Compound & Symmetry & Case & Theory & Remark & Result \\
\hline
amorphous In-Ga-Zn oxide (In:Ga:Zn = 1:3:6) & - & Zn atom (bonded to 4 O; 3.72 Å from the defect) at interstitial H (charge -1; as H on metal; nearest metals Ga at 1.6 Å, Zn at 2.1 Å, In at 2.7 Å, Zn at 3.2 Å and Ga at 3.3 Å) & DFT-r2SCAN & such values missed their lab check; a learned potential made the glass; usually not the lowest form at this charge; includes a lasting rearrangement of the glass & ⁶⁷Zn C_Q 42.6 MHz; EFG asymmetry parameter η 0.24 \\
gas-phase reaction AsH2(nPr) → AsH + C3H8 & - & - & transition-state theory on CCSD(T)//PBE0-D3(BJ) & not checked against measurements; the products need a change of spin & log10 k$_{uni}$ (s⁻¹) in the high-pressure limit at 200 °C -9.2; log10 k$_{uni}$ (s⁻¹) in the high-pressure limit at 300 °C -5.2; log10 k$_{uni}$ (s⁻¹) in the high-pressure limit at 400 °C -2.4 \\
C15 NaPt$_2$ & - & DFT-r2SCAN optimised crystal structure & DFT-r2SCAN & - & G/A (ballistic) across (001) 0.576 ×10¹⁵ S/m²; G/A (ballistic) across (110) 0.573 ×10¹⁵ S/m²; G/A (ballistic) across (111) 0.527 ×10¹⁵ S/m² \\
Hf(OiPr)4 adsorbed on amorphous SiO2 with 4.1 F per nm² & - & coverage 0.69 × 10¹⁴ cm⁻², molecular state & rev-vdW-DF2//r²SCAN+rVV10 & not checked against measurements; one small patch, and a learned potential made the glass; counts from the monomer, though the vapour can be largely dimers; the surface is metastable, as it has a lower form & adsorption energy, defined as E(adsorbate/surface) − E(surface) − E(free adsorbate) -1.14 eV \\
GaAs & F-43m & recoiling As atom, bonded to 4 Ga, 144-atom cell at 0 K, kicked about 3° off [110], 33° from pointing at a bonded neighbour, on a line that passes 0.2 Å from the As atom 4.0 Å ahead, one trajectory after a recoil of 27.1 eV & DFT-r2SCAN & not checked against measurements & stored defect energy after relaxation 8.78 eV \\
InGaZnO4 (R3m) with W on 11.1% of the In sites (1.4×10²¹ cm⁻³) & - & crystal with Ga and Zn in separate layers, periodic array of neutral dopants, at the undoped r2SCAN lattice, site symmetry m, no spin-orbit coupling & DFT-r2SCAN & not checked against measurements; its carriers are neither clearly free nor bound & change in energy on doping of the lowest component of the split majority-spin conduction band edge -0.011 eV; spectral weight of the lowest majority-spin level of the split conduction band minimum 90 %; dopant-induced energy shift of the second-lowest level arising from conduction-band-edge splitting in the majority-spin channel 0.527 eV; spectral weight of the second-lowest level into which the conduction band edge splits (majority spin) 9 % \\
zinc-blende Ge$_{0.5}$Si$_{0.5}$ & - & point defect $\mathrm{Pd_{Si}}$, ordered model, charge q = 0 & DFT-r2SCAN & rough, as its electronic state depends on the k-points; rough, as an atom is too loosely held to be harmonic & spring constant for stretching between palladium and the closest germanium atom 7.7 eV/Å²; Pd–Ge stretching force constant for the 2nd nearest Ge atom 7.0 eV/Å²; Pd–Ge stretching force constant for the 3rd nearest Ge atom 6.5 eV/Å²; k$_{stretch}$(Pd–Ge) for the 4th nearest Ge 5.8 eV/Å² \\
zinc telluride (ZnTe) & F-43m & antiphase domain boundary on (110), n-type, carrier concentration 10×10²⁰ cm⁻³ & HSE06 on r²SCAN geometries & not checked against measurements; the cell has little or no gap & fault energy per unit area 727 mJ/m² \\
gas-phase dissociative electron attachment e⁻ + GaMe2(acac) → GaMe(acac) + CH3⁻ & - & acac: acetylacetonato & ωB97M-V//ωB97X-D3(BJ) & not checked against measurements & thermochemical reaction threshold ΔE(0 K) 3.33 eV \\
the gas-phase dissociative electron attachment e⁻ + BMe2(NEt2) → BMe2 + NEt2⁻ & - & - & ωB97M-V//ωB97X-D3(BJ) & not checked against measurements & thermochemical reaction threshold ΔE(0 K) 4.65 eV \\
amorphous In-Ga-Zn oxide (In:Ga:Zn = 5:1:3) & - & Zn atom (bonded to 5 O; 3.92 Å from the defect) at an O vacancy (charge 0; the missing O was bonded to 1 Ga and 2 Zn; nearest metals Ga at 1.6 Å, Zn at 1.7 Å, Zn at 1.8 Å, In at 3.0 Å and Ga at 3.4 Å) & LAK on r²SCAN geometries & such values missed their lab check; a learned potential made the glass & ⁶⁷Zn C_Q 19.0 MHz \\
the gas-phase ion-pair formation e⁻ + GaMe(NEt2) → GaMe⁺ + NEt2⁻ + e⁻ & - & - & PBE0-D3(BJ)//ωB97X-D3(BJ) & not checked against measurements & thermochemical reaction threshold ΔE(0 K) 8.64 eV \\
clean Ru(0001) single-crystal surface & - & ordered monolayer of the phosphonic acid C6H7O3P (R-PO(OH)2 → RPO3* + H2, R = phenyl) & rev-vdW-DF2 & this kind of calculation missed its lab check & packing density with the lowest energy per molecule among 3.17, 3.97 and 4.54 3.97 molecules/nm² \\
H2 adsorbed on Mo(321) precovered with 10.8 F per nm² & - & 1.11 nm² cell & optB88-vdW//rev-vdW-DF2 & the same calculation in rev-vdW-DF2 missed its lab check on clean surfaces; it may split as it lands; it binds differently on the clean surface & shift in adsorption energy vs. the clean surface (positive if weaker) 0.30 eV \\
interstitial vanadium inside the layer in free-standing monolayer 2H-MoSe2 & - & - & dielectric-dependent range-separated hybrid r²SCAN & such values missed their lab check & donor level (0/+1) above E$_v$ 1.31 eV; donor level (0/+1) below E$_c$ 1.13 eV; Fermi-level position of the +1/0 charge-state transition, with the vacuum level as zero -4.68 eV; acceptor level (-1/0) above E$_v$ 2.14 eV; acceptor level (-1/0) below E$_c$ 0.29 eV; Fermi-level position of the 0/-1 charge-state transition, with the vacuum level as zero -3.84 eV \\
hydrolysis of the Si–N bond in the SiBN cluster model Si(OH)$_3$-NHBH$_2$ by H2O in aqueous solution & - & associative pathway in pure water, 3 extra explicit H2O & ωB97M-V/C-PCM//B3LYP-D4 & this method missed its lab check; in ωB97M-V/SMD it lies below a neighboring minimum, so is no barrier from that side & first transition-state Gibbs energy referenced to infinitely separated reactants (silicon–oxygen bond formation and 2 hydrogen transfers, 25 °C) 100.3 kJ/mol \\
gas-phase reaction Ag(OtBu) → Ag(OH) + Me2C=CH2 & - & - & transition-state theory on CCSD(T)//ωB97M-V & not checked against measurements; a large T1 diagnostic & log10 k$_{uni}$ (s⁻¹) in the high-pressure limit at 200 °C -9.9; log10 k$_{uni}$ (s⁻¹) in the high-pressure limit at 300 °C -5.8; log10 k$_{uni}$ (s⁻¹) in the high-pressure limit at 400 °C -2.9 \\
gaseous MoHCl & - & name: chlorohydridomolybdenum & ωB97X-D3(BJ) & - & distance between the molybdenum and hydrogen atoms 1.708 Å; distance between the molybdenum and chlorine atoms 2.269 Å; angle Cl-Mo-H 114 deg \\
sinoite (disilicon dinitride oxide) & - & ($\mathrm{N_{O}}$ + $\mathrm{O_{N}}$) complex, charge 0, C1 symmetry, atom: the defect's O, with 3 Si as neighbours & DFT-r2SCAN & - & on-site IFC along the stiffest principal axis (rest of the lattice fixed) 30.2 eV/Å²; second-largest eigenvalue of the single-atom Hessian (all other atoms frozen) 18.6 eV/Å²; minimum principal value of the onsite force-constant tensor Φ$_{ii}$ (all other atoms clamped) 8.14 eV/Å² \\
wurtzite Al0.75Sc0.25N with La on 8.33% of the cation sites & - & (0001) film at +3% biaxial strain, one quasi-random Al32Sc12La4N48 cell, uniform polarization reversal through the layered hexagonal structure & DFT-PBEsol & the same calculation in r2SCAN+rVV10 missed its lab check; real films switch at far lower fields & forward-switching intrinsic E$_c$, from the steepest gradient of the energy–polarization path 14.6 MV/cm; homogeneous-switching coercive field from the path's steepest slope, backward 13.1 MV/cm \\
polar orthorhombic (Pca21) ZrO$_2$ with Sc on 6.25% of the cation sites and compensating vacancies on 1.56% of the O sites & - & in-plane cell vectors of the polar phase's (111) plane scaled by -2% biaxial strain, own orientation of lowest energy, one special quasi-random Zr$_{30}$Sc$_2$O$_{63}$ cell & DFT (LDA) & not checked against measurements & pseudocubic short-axis length 4.983 Å; intermediate pseudo-cubic cell parameter 5.013 Å; maximum pseudocubic lattice parameter 5.156 Å \\
gas-phase reaction ZrCpCl3 → ZrCpCl2 + Cl & - & - & a collision-limit estimate on PBE0-D3(BJ) & not checked against measurements & upper-limit estimate of log10(k$_∞$ / s⁻¹) at T = 200 °C -32.2; upper-limit estimate of log10(k$_∞$ / s⁻¹) at T = 300 °C -23.5; upper-limit estimate of log10(k$_∞$ / s⁻¹) at T = 400 °C -17.4 \\
fluorinated wurtzite ZnO(10-10), with 11.9 F per nm² & - & reaction Zn* + 2 F* + SiCl4(g) → Zn vacancy + ZnFCl(g) + SiFCl3(g) at a top Zn atom (originally bonded to 4 F and 1 O), 1.34 nm² cell & rev-vdW-DF2//r²SCAN+rVV10 & r2SCAN+rVV10 missed its lab check on which materials etch; the surface is metastable, as it has a lower form & net reaction energy per atom removed 1.12 eV \\
2H-moly disulfide & - & ($\mathrm{C_{S}}$ + $\mathrm{Ti_{Mo}}$) complex, 2H, expt. lattice constants, q = -1, Cs defect symmetry & RPBE & - & interatomic distance d_C–Mo from the defect C, averaged over 2 adjacent Mo atoms 2.010 Å \\
clean (111) facet of Cu & - & inhibitor layer of trichloro(propyl)silane (bound by Si(nPr)Cl3 → SiC3H7Cl2* + Cl*), 1.48 nm² surface unit cell & rev-vdW-DF2//r²SCAN+rVV10 & r2SCAN+rVV10 missed its lab check on layers' densities and losses & saturated surface coverage, with filling stopped when sites run out or the energy gain per further molecule is more than 0.5 eV below that of the first 2.0 molecules per nm² \\
monoclinic zirconium(IV) oxide & P2$_1$/c & point defect $\mathrm{Bi_{Zr}}$ & G0W0@r²SCAN + r²SCAN relaxation energies & spin-orbit coupling matters here, and is left out; the host's gap may be too narrow; not converged with the cell's size; not checked against measurements & transition level (-1/+1) above E$_v$ 1.90 eV \\
monoclinic hafnium(IV) oxide & P2$_1$/c & point defect $\mathrm{Ir_{i}}$, M$_{tot}$ = 1 μ_B at q = 0, M$_{tot}$ = 0 μ_B at q = -1, metastable state at q = -1 & HSE06 + one-dimensional multiphonon theory & one charge is never the lowest (negative U); from an extrapolated curve; near or past the s-wave limit, so it only shows fast capture; such values missed their lab check badly, and real capture can be far faster & electron trapping cross-section at 300 K, direct multiphonon mechanism, trap charge 0 before capture 4.9e-14 cm²; electron trapping cross-section at 150 K, direct multiphonon mechanism, trap charge 0 before capture 5.6e-14 cm²; electron trapping cross-section at 450 K, direct multiphonon mechanism, trap charge 0 before capture 4.4e-14 cm²; C$_n$ (300 K, direct multiphonon capture, defect charge q = 0 before capture) 4.6e-07 cm³/s; activation energy of the electron capture cross-section near 300 K, charge state 0 -0.01 eV \\
first transition state in the aqueous oxidation of the Si-Si bond of Si(AsH2)(SiH3)(OH)-SiH3 (a cluster model of silicon with arsenic) by HO2⁻ & - & 3 further explicit waters, etchant at 1 mol/L, multistep oxidation; at this point: Si-O forms & ωB97M-V/SMD//B3LYP-D4 & - & Wiberg bond order between the central Si and the leaving Si 0.95; q$_{IAO}$(central Si) 0.69 e; IAO charge q(Si) of the leaving atom 0.36 e; bond order (Wiberg) of the nascent Si–O bond 0.15 \\
substitutional P at the Sc site 0.2 Å below the Al/Sc-terminated Al$_3$Sc(111) surface & - & off-site relaxation of P & RPBE on rescaled rev-vdW-DF2 geometries & the same calculation in rev-vdW-DF2 missed its lab check on pure metals & substitutional impurity formation energy (μ_P set by gaseous PH$_3$ minus 3/2 H$_2$, μ_Sc by bulk solid Sc) 1.85 eV; seg. energy (ref. like site at depth 4.9 Å, negative favors this site) -0.86 eV \\
isolated system of one neutral copper atom and one neutral tungsten atom & - & lowest potential curve found, separated-atom asymptote set to zero & scalar-relativistic CCSD(T) & not checked against measurements; lacks spin-orbit coupling, which matters here & energy relative to the separated atoms at R = 2 Å -0.612 eV; energy relative to the separated atoms at R = 2.2 Å -1.568 eV \\
amorphous mixed oxide of indium, gallium and zinc in the atomic proportions 5:1:6 & - & O atom (bonded to 2 In and 1 Zn; 3.13 Å from the defect) at interstitial H (charge -1; as H on metal; nearest metals Zn at 1.6 Å, Zn at 1.7 Å, In at 2.7 Å, In at 3.4 Å and Ga at 3.6 Å) & DFT-r2SCAN & not checked against measurements; a learned potential made the glass; usually not the lowest form at this charge; includes a lasting rearrangement of the glass; without the cell's charged background, about 0.2 eV higher per unit of positive charge; with the core hole its sign may differ & initial-state O 1s core-level binding energy shift relative to the O average in the defect-free film -0.51 eV; ΔE$_B$(O 1s, initial state) with respect to the same site in the defect-free cell -0.20 eV \\
(11-25)[1-100] symmetric tilt grain boundary of hcp Hf & - & - & LAK + Landauer transport & the same calculation in r2SCAN missed its lab check; a lower structure may exist; may depend on the cell's size & RA 3.23 fΩ m²; average probability of electron reflection 63.8 %; G/A (Landauer) 0.1974 ×10¹⁵ S/m² \\